Calculated properties

Calculations on t-ZrO2:Cr (P42/nmc) with 12.5% Cr on the cation sublattice and 3.12% charge-compensating V_O on the O sublattice (stress-free, one quasi-random Zr28Cr4O62 cell) with HSE06 on r2SCAN+rVV10 geometries (remark: the same calculation in r2SCAN+rVV10 missed its lab check; the tetragonal cell is distorted, and is tetragonal only on average) yield a relative energy (polar Pca2_1 phase = 0) of -12.5 meV per formula unit.
With DFT-LDA, we obtain for C-doped antipolar orthorhombic Pbca ZrO2 with 6.25% of the cation sites occupied by C (stress-free, one quasi-random Zr30C2O64 cell) (remark: not checked against measurements) a relative energy (polar Pca2_1 phase = 0) of -3.8 meV per formula unit.
Calculations on antipolar orthorhombic (Pbca) ZrO2 with Ge on 12.5% of the cation sites, with the dopants filling adjacent cation planes in turn, normal to the polar phase's a axis (stress-free, Zr28Ge4O64 cell) with DFT (PBEsol) (remark: not checked against measurements) yield a relative energy (polar Pca2_1 phase = 0) of 28.6 meV per formula unit.
Calculations on antipolar Pbca HfO2 co-doped with 6.25% Y and 6.25% Sc on the cation sublattice and charge-compensated by 3.12% vacancies on the O sublattice (stress-free, one quasi-random Hf28Y2Sc2O62 cell) with DFT (r2SCAN) (remark: not checked against measurements) yield a relative energy (polar Pca2_1 phase = 0) of -8.5 meV per formula unit.
With DFT-LDA, we obtain for HfO2 (Pbcn, SG 60) with iron at 6.25% of cation sites, charge neutrality being kept by oxygen vacancies at 1.56% of oxygen sites (stress-free, one quasi-random Hf30Fe2O63 cell) (remark: not checked against measurements) a relative energy (polar Pca2_1 phase = 0) of 117.5 meV per formula unit.
With DFT-LDA, we obtain for 6.25 cat.% Y + 6.25 cat.% Gd co-doped tetragonal ZrO2 (P42/nmc) with compensating O vacancies on 3.12% of O sites (stress-free, one quasi-random Zr28Y2Gd2O62 cell) (remark: the same calculation in r2SCAN+rVV10 missed its lab check; a more distorted form of the stress-free polar phase is lower) a relative energy (polar Pca2_1 phase = 0) of -74.3 meV per formula unit.
With HSE06 on r2SCAN+rVV10 geometries, we obtain for Yb-doped monoclinic ZrO2 (P21/c) with Yb on 18.8% of cation sites and charge-compensating vacancies on 4.69% of O sites (stress-free, one quasi-random Zr26Yb6O61 cell) (remark: not checked against measurements; the polar phase is strongly distorted; the monoclinic phase is strongly distorted) a relative energy (polar Pca2_1 phase = 0) of -34.5 meV per formula unit.
Calculations on tetragonal (P42/nmc) ZrO2 with Si on 3.12% of the cation sites and uncompensated vacancies on 3.12% of the O sites (stress-free, one quasi-random Zr31SiO62 cell) with r2SCAN+rVV10 (remark: this method missed its lab check) yield a relative energy (polar Pca2_1 phase = 0) of -12.0 meV per formula unit.